Relaxed structures from a DFT study of these cases, among others:
- the reaction OH(surface) + HCl(g) → Cl(surface) + H2O(g) on a rearranged form of amorphous InGaZnO4 with OH, after replacing 0.9 OH per nm² by Cl
- the reaction OH(surface) + 1/2 Cl2(g) → Cl(surface) + 1/2 O2(g) + 1/2 H2(g) on a rearranged form of amorphous InGaZnO4 with OH, after replacing 0.9 OH per nm² by Cl
- the reaction OH(surface) + HCl(g) → Cl(surface) + H2O(g) on a rearranged form of amorphous InGaZnO4 with OH, after replacing 1.7 OH per nm² by Cl
- the reaction OH(surface) + 1/2 Cl2(g) → Cl(surface) + 1/2 O2(g) + 1/2 H2(g) on a rearranged form of amorphous InGaZnO4 with OH, after replacing 1.7 OH per nm² by Cl
- the removal of one surface atom as ZnCl2(g) on a rearranged form of amorphous InGaZnO4 with OH, after replacing 1.7 OH per nm² by Cl
- the reaction OH(surface) + HCl(g) → Cl(surface) + H2O(g) on a rearranged form of amorphous InGaZnO4 with OH, after replacing 3.4 OH per nm² by Cl
- the reaction OH(surface) + 1/2 Cl2(g) → Cl(surface) + 1/2 O2(g) + 1/2 H2(g) on a rearranged form of amorphous InGaZnO4 with OH, after replacing 3.4 OH per nm² by Cl
- the removal of one surface atom as GaCl3(g) on a rearranged form of amorphous InGaZnO4 with OH, after replacing 3.4 OH per nm² by Cl

They can include metastable forms and reference structures, such as a clean host or a free molecule. Learned potentials proposed many of the starting structures, and made any amorphous part.

The surface at one coverage (ClGa12H13In12O54Zn12), relaxed in r2SCAN+rVV10 with the first 49 atoms held:
104
Lattice="10.829 0 0 0.3179 10.7511 0 0 0 32" pbc="T T F"
H 6.159 1.301 2.038
H 9.985 6.903 2
O 6.706 1.677 2.732
H 1.831 8.44 2.737
O 10.09 6.826 2.95
O 8.868 9.608 3.05
H 6.772 5.285 3.134
O 2.513 8.651 3.381
H 3.297 10.146 3.561
Zn 3.717 7.121 3.902
Zn 6.086 3.032 4.03
O 6.423 4.947 3.963
O 2.601 5.678 4.016
In 7.698 0.346 4.124
Zn 0.766 6.134 4.088
Ga 9.493 8.29 4.071
O 3.888 10.652 4.162
O 5.386 7.717 4.442
O 4.489 2.702 5.114
O 0.259 7.92 5.051
O 1.716 3.176 5.243
Zn 1.709 9.127 5.236
Ga 4.83 9.322 5.173
O 7.258 2.042 5.269
In 2.622 1.39 5.402
H 9.552 5.044 5.396
O 10.501 5.272 5.447
O 6.345 10.305 5.376
O 8.415 7.617 5.45
In 3.377 4.463 5.578
In 6.727 6.307 5.645
O 9.246 10.389 5.787
O 0.994 0.127 5.881
O 3.435 8.629 6.243
In 5.629 1.426 6.6
O 8.09 4.944 6.619
O 4.987 5.459 6.582
Ga 10.218 0.599 6.681
O 9.913 2.411 6.734
Zn 8.079 2.971 6.749
In 10.23 7.105 6.838
In 7.68 9.351 6.783
In 0.573 3.853 6.89
O 3.678 0.929 7.12
O 2.184 5.177 7.183
Zn 4.381 7.154 7.381
O 6.287 7.765 7.385
O 6.467 2.804 7.964
Zn 2.419 8.977 7.968
O 0.559 8.534 7.797
O 6.628 0.121 8.005
O 1.441 2.212 8.133
Zn 5.806 4.618 8.195
O 10.41 5.438 8.194
O 8.77 8.267 8.437
O 9.876 0.304 8.534
Ga 2.873 1.216 8.753
Ga 8.798 4.89 8.856
O 3.359 7.427 8.943
Ga 7.101 7.525 9.048
Ga 10.268 9.282 9.09
In 2.406 5.446 9.239
O 7.167 5.704 9.212
O 8.822 3.018 9.341
O 2.832 10.249 9.313
In 7.347 1.433 9.412
O 4.311 4.587 9.447
In 10.71 2.17 9.459
O 6.111 8.578 10.156
O 3.485 1.938 10.341
Zn 4.17 8.654 10.251
O 1.072 3.906 10.381
H 1.074 7.381 10.645
Ga 4.686 3.311 10.683
O 11.073 8.94 10.678
O 9.18 5.082 10.843
O 1.377 6.45 10.771
O 8.01 0.05 10.858
O 6.438 2.783 10.883
Zn 1.769 10.156 11.023
O 0.478 1.125 11.173
Ga 7.131 9.483 11.441
Ga 0.157 5.239 11.526
Ga 7.843 3.766 11.6
O 3.171 9.095 11.822
In 1.961 2.577 11.886
O 8.275 8.111 11.865
Zn 9.495 0.648 11.998
O 3.718 3.86 12.196
Ga 8.431 6.338 12.243
O 8.971 2.511 12.4
Zn 10.235 8.401 12.371
H 3.78 9.576 12.406
O 5.81 10.081 12.513
O 7.226 5.093 12.675
H 9.749 2.978 12.77
O 10.219 6.509 12.771
O 0.502 3.918 12.901
H 5.67 0.16 12.963
H 4.159 3.936 13.048
O 10.276 10.078 13.32
Cl 2.382 1.106 13.749
H 0.592 4.274 13.792
H 11.073 10.311 13.809

The surface at one coverage (Cl2Ga12H12In12O53Zn12), relaxed in r2SCAN+rVV10 with the first 49 atoms held:
103
Lattice="10.829 0 0 0.3179 10.7511 0 0 0 32" pbc="T T F"
H 6.159 1.301 2.038
H 9.985 6.903 2
O 6.706 1.677 2.732
H 1.831 8.44 2.737
O 10.09 6.826 2.95
O 8.868 9.608 3.05
H 6.772 5.285 3.134
O 2.513 8.651 3.381
H 3.297 10.146 3.561
Zn 3.717 7.121 3.902
Zn 6.086 3.032 4.03
O 6.423 4.947 3.963
O 2.601 5.678 4.016
In 7.698 0.346 4.124
Zn 0.766 6.134 4.088
Ga 9.493 8.29 4.071
O 3.888 10.652 4.162
O 5.386 7.717 4.442
O 4.489 2.702 5.114
O 0.259 7.92 5.051
O 1.716 3.176 5.243
Zn 1.709 9.127 5.236
Ga 4.83 9.322 5.173
O 7.258 2.042 5.269
In 2.622 1.39 5.402
H 9.552 5.044 5.396
O 10.501 5.272 5.447
O 6.345 10.305 5.376
O 8.415 7.617 5.45
In 3.377 4.463 5.578
In 6.727 6.307 5.645
O 9.246 10.389 5.787
O 0.994 0.127 5.881
O 3.435 8.629 6.243
In 5.629 1.426 6.6
O 8.09 4.944 6.619
O 4.987 5.459 6.582
Ga 10.218 0.599 6.681
O 9.913 2.411 6.734
Zn 8.079 2.971 6.749
In 10.23 7.105 6.838
In 7.68 9.351 6.783
In 0.573 3.853 6.89
O 3.678 0.929 7.12
O 2.184 5.177 7.183
Zn 4.381 7.154 7.381
O 6.287 7.765 7.385
O 6.467 2.804 7.964
Zn 2.419 8.977 7.968
O 0.556 8.537 7.796
O 6.625 0.12 8.004
O 1.448 2.208 8.13
Zn 5.804 4.618 8.205
O 10.407 5.439 8.195
O 8.763 8.271 8.436
O 9.888 0.305 8.528
Ga 2.876 1.211 8.753
Ga 8.796 4.892 8.861
O 3.369 7.426 8.949
Ga 7.096 7.536 9.054
Ga 10.256 9.286 9.09
In 2.417 5.436 9.24
O 7.166 5.715 9.219
O 8.828 3.016 9.319
O 2.852 10.238 9.319
In 7.361 1.434 9.4
In 10.713 2.172 9.452
O 4.316 4.571 9.469
O 6.114 8.615 10.172
Zn 4.163 8.675 10.248
O 3.489 1.916 10.346
O 1.087 3.892 10.382
H 1.077 7.367 10.631
Ga 4.691 3.284 10.699
O 11.081 8.915 10.662
O 8.078 0.011 10.785
O 9.188 5.057 10.848
O 1.382 6.437 10.765
O 6.452 2.777 10.868
Zn 1.746 10.152 11.008
O 0.474 1.119 11.158
Ga 7.212 9.472 11.42
Ga 0.17 5.218 11.523
Ga 7.839 3.749 11.621
O 8.316 8.071 11.799
O 3.125 9.062 11.815
In 1.963 2.552 11.891
Zn 9.496 0.637 12.003
O 3.735 3.804 12.233
Ga 8.454 6.312 12.238
O 8.98 2.496 12.395
Zn 10.27 8.371 12.363
H 3.64 9.514 12.497
O 7.236 5.086 12.686
H 9.76 2.961 12.764
O 10.238 6.487 12.775
O 0.509 3.899 12.899
Cl 5.963 10.367 12.936
H 4.182 3.781 13.085
O 10.283 10.051 13.3
Cl 2.277 1.055 13.76
H 0.598 4.252 13.791
H 11.065 10.295 13.808

The surface at one coverage (Cl4Ga12H10In12O51Zn12), relaxed in r2SCAN+rVV10 with the first 49 atoms held:
101
Lattice="10.829 0 0 0.3179 10.7511 0 0 0 32" pbc="T T F"
H 6.159 1.301 2.038
H 9.985 6.903 2
O 6.706 1.677 2.732
H 1.831 8.44 2.737
O 10.09 6.826 2.95
O 8.868 9.608 3.05
H 6.772 5.285 3.134
O 2.513 8.651 3.381
H 3.297 10.146 3.561
Zn 3.717 7.121 3.902
Zn 6.086 3.032 4.03
O 6.423 4.947 3.963
O 2.601 5.678 4.016
In 7.698 0.346 4.124
Zn 0.766 6.134 4.088
Ga 9.493 8.29 4.071
O 3.888 10.652 4.162
O 5.386 7.717 4.442
O 4.489 2.702 5.114
O 0.259 7.92 5.051
O 1.716 3.176 5.243
Zn 1.709 9.127 5.236
Ga 4.83 9.322 5.173
O 7.258 2.042 5.269
In 2.622 1.39 5.402
H 9.552 5.044 5.396
O 10.501 5.272 5.447
O 6.345 10.305 5.376
O 8.415 7.617 5.45
In 3.377 4.463 5.578
In 6.727 6.307 5.645
O 9.246 10.389 5.787
O 0.994 0.127 5.881
O 3.435 8.629 6.243
In 5.629 1.426 6.6
O 8.09 4.944 6.619
O 4.987 5.459 6.582
Ga 10.218 0.599 6.681
O 9.913 2.411 6.734
Zn 8.079 2.971 6.749
In 10.23 7.105 6.838
In 7.68 9.351 6.783
In 0.573 3.853 6.89
O 3.678 0.929 7.12
O 2.184 5.177 7.183
Zn 4.381 7.154 7.381
O 6.287 7.765 7.385
O 6.467 2.804 7.964
Zn 2.419 8.977 7.968
O 0.553 8.512 7.899
O 6.574 0.076 7.959
O 1.542 2.355 8.175
O 10.409 5.534 8.206
Zn 5.684 4.581 8.272
Ga 8.687 4.979 8.443
O 9.992 0.347 8.53
O 8.754 8.319 8.455
Ga 2.91 1.213 8.862
O 3.293 7.338 8.902
Ga 7.102 7.546 9.09
Ga 10.247 9.347 9.094
O 8.917 3.284 9.163
O 7.179 5.717 9.205
In 2.298 5.448 9.276
O 3.028 10.132 9.321
In 10.766 2.177 9.509
In 6.533 1.258 9.586
O 4.261 4.632 9.628
O 4.441 1.691 9.871
O 5.981 8.502 10.176
Zn 4.084 8.599 10.179
O 1.047 4.071 10.536
O 1.589 1.318 10.596
Ga 4.782 3.298 10.737
O 1.242 6.641 10.771
O 10.758 9.619 10.862
O 7.816 10.728 10.927
O 6.616 2.928 10.994
Ga 8.401 3.368 10.972
Zn 1.865 10.226 11.041
H 1.795 7.289 11.261
O 9.701 2.127 11.435
O 9.141 4.986 11.37
O 8.266 7.909 11.535
Ga 6.982 9.226 11.563
Ga 0.197 5.37 11.719
O 2.832 8.674 11.712
Zn 9.196 0.35 11.775
In 1.696 2.681 12.133
O 3.767 3.337 12.294
Zn 10.193 8.411 12.252
Ga 8.451 6.325 12.459
H 3.283 8.811 12.555
O 10.235 6.659 12.934
H 4.206 2.932 13.052
O 0.926 4.34 13.147
Cl 5.657 9.592 13.226
Cl 6.8 5.609 13.604
Cl 1.778 0.849 13.695
Cl 9.613 10.056 13.782
H 0.554 4.415 14.03

The surface at one coverage (Cl6Ga12H8In12O49Zn12), relaxed in r2SCAN+rVV10 with the first 49 atoms held:
99
Lattice="10.829 0 0 0.3179 10.7511 0 0 0 32" pbc="T T F"
H 6.159 1.301 2.038
H 9.985 6.903 2
O 6.706 1.677 2.732
H 1.831 8.44 2.737
O 10.09 6.826 2.95
O 8.868 9.608 3.05
H 6.772 5.285 3.134
O 2.513 8.651 3.381
H 3.297 10.146 3.561
Zn 3.717 7.121 3.902
Zn 6.086 3.032 4.03
O 6.423 4.947 3.963
O 2.601 5.678 4.016
In 7.698 0.346 4.124
Zn 0.766 6.134 4.088
Ga 9.493 8.29 4.071
O 3.888 10.652 4.162
O 5.386 7.717 4.442
O 4.489 2.702 5.114
O 0.259 7.92 5.051
O 1.716 3.176 5.243
Zn 1.709 9.127 5.236
Ga 4.83 9.322 5.173
O 7.258 2.042 5.269
In 2.622 1.39 5.402
H 9.552 5.044 5.396
O 10.501 5.272 5.447
O 6.345 10.305 5.376
O 8.415 7.617 5.45
In 3.377 4.463 5.578
In 6.727 6.307 5.645
O 9.246 10.389 5.787
O 0.994 0.127 5.881
O 3.435 8.629 6.243
In 5.629 1.426 6.6
O 8.09 4.944 6.619
O 4.987 5.459 6.582
Ga 10.218 0.599 6.681
O 9.913 2.411 6.734
Zn 8.079 2.971 6.749
In 10.23 7.105 6.838
In 7.68 9.351 6.783
In 0.573 3.853 6.89
O 3.678 0.929 7.12
O 2.184 5.177 7.183
Zn 4.381 7.154 7.381
O 6.287 7.765 7.385
O 6.467 2.804 7.964
Zn 2.419 8.977 7.968
O 6.567 0.076 7.949
O 0.556 8.52 7.895
O 1.564 2.36 8.158
O 10.4 5.518 8.195
Zn 5.684 4.585 8.273
Ga 8.679 4.971 8.448
O 8.772 8.318 8.429
O 10.007 0.348 8.527
Ga 2.925 1.222 8.876
O 3.297 7.331 8.913
Ga 7.13 7.561 9.11
Ga 10.246 9.348 9.097
O 8.917 3.26 9.162
O 7.171 5.725 9.195
In 2.296 5.42 9.27
O 3.027 10.123 9.349
In 10.774 2.176 9.464
In 6.561 1.266 9.569
O 4.259 4.608 9.632
O 4.458 1.686 9.886
Zn 4.125 8.615 10.131
O 6.007 8.581 10.146
O 0.999 4.068 10.525
O 1.615 1.345 10.579
O 1.096 6.651 10.62
Ga 4.801 3.285 10.753
O 7.936 10.744 10.828
O 10.781 9.638 10.859
O 6.642 2.92 10.975
Ga 8.418 3.354 10.973
Zn 1.852 10.258 11.045
H 1.654 7.264 11.133
O 9.093 5.005 11.31
O 8.27 7.91 11.363
O 9.778 2.164 11.468
Ga 7.043 9.29 11.524
Ga 10.956 5.392 11.657
Zn 9.236 0.382 11.81
Cl 2.938 8.568 12.147
In 1.405 2.646 12.172
Zn 10.176 8.429 12.225
Ga 8.395 6.368 12.369
Cl 3.841 3.426 12.735
O 10.173 6.68 12.882
O 0.786 4.389 13.133
Cl 5.901 9.773 13.254
Cl 6.703 5.722 13.478
Cl 1.345 0.8 13.677
Cl 9.459 9.996 13.758
H 0.402 4.536 14.001

The surface at one coverage (Cl8Ga12H6In12O47Zn12), relaxed in r2SCAN+rVV10 with the first 49 atoms held:
97
Lattice="10.829 0 0 0.3179 10.7511 0 0 0 32" pbc="T T F"
H 6.159 1.301 2.038
H 9.985 6.903 2
O 6.706 1.677 2.732
H 1.831 8.44 2.737
O 10.09 6.826 2.95
O 8.868 9.608 3.05
H 6.772 5.285 3.134
O 2.513 8.651 3.381
H 3.297 10.146 3.561
Zn 3.717 7.121 3.902
Zn 6.086 3.032 4.03
O 6.423 4.947 3.963
O 2.601 5.678 4.016
In 7.698 0.346 4.124
Zn 0.766 6.134 4.088
Ga 9.493 8.29 4.071
O 3.888 10.652 4.162
O 5.386 7.717 4.442
O 4.489 2.702 5.114
O 0.259 7.92 5.051
O 1.716 3.176 5.243
Zn 1.709 9.127 5.236
Ga 4.83 9.322 5.173
O 7.258 2.042 5.269
In 2.622 1.39 5.402
H 9.552 5.044 5.396
O 10.501 5.272 5.447
O 6.345 10.305 5.376
O 8.415 7.617 5.45
In 3.377 4.463 5.578
In 6.727 6.307 5.645
O 9.246 10.389 5.787
O 0.994 0.127 5.881
O 3.435 8.629 6.243
In 5.629 1.426 6.6
O 8.09 4.944 6.619
O 4.987 5.459 6.582
Ga 10.218 0.599 6.681
O 9.913 2.411 6.734
Zn 8.079 2.971 6.749
In 10.23 7.105 6.838
In 7.68 9.351 6.783
In 0.573 3.853 6.89
O 3.678 0.929 7.12
O 2.184 5.177 7.183
Zn 4.381 7.154 7.381
O 6.287 7.765 7.385
O 6.467 2.804 7.964
Zn 2.419 8.977 7.968
O 0.576 8.544 7.798
O 6.598 0.118 7.975
O 1.406 2.15 8.129
Zn 5.729 4.612 8.212
O 10.374 5.401 8.18
O 8.811 8.264 8.305
O 9.809 0.325 8.506
Ga 8.684 4.89 8.606
Ga 2.872 1.21 8.754
O 3.319 7.435 8.896
Ga 10.25 9.287 9.053
O 7.128 5.69 9.175
Ga 7.16 7.563 9.154
In 2.317 5.543 9.262
In 7.317 1.376 9.391
O 8.762 3.039 9.435
O 4.232 4.64 9.443
O 2.901 10.223 9.409
In 10.671 2.143 9.465
O 5.997 8.796 10.019
Zn 4.129 8.654 10.17
O 3.481 1.978 10.314
O 0.999 3.779 10.44
Ga 4.66 3.351 10.64
O 1.178 6.415 10.71
O 10.973 9.319 10.705
O 6.406 2.821 10.762
O 8.305 10.726 10.78
O 9.146 5.024 10.908
O 8.169 7.833 10.886
Zn 1.888 10.275 11.137
O 0.412 1.147 11.185
Ga 7.955 3.651 11.307
Ga 7.192 9.369 11.334
Ga 0.176 5.124 11.534
Zn 9.644 0.09 11.854
In 1.932 2.502 11.903
Ga 8.63 6.512 12.003
Zn 0.567 7.891 11.952
Cl 3.034 8.337 12.158
Cl 3.925 4.051 12.617
O 10.274 6.523 12.715
Cl 8.711 2.273 12.841
Cl 6.945 5.355 12.869
Cl 2.727 0.594 13.114
Cl 6.475 9.47 13.328
Cl 0.704 3.962 13.504
Cl 10.531 9.601 13.626
